Simulation summary

Al2La [Fd-3m]
functional: PBEsol + defect scattering theory
remark: not checked against measurements; this defect holds the excess only above a site fraction of about 1e-09 at 400 °C
ρ0 per at.% excess La (dilute limit, La_Al antisites): 54.0 μΩ cm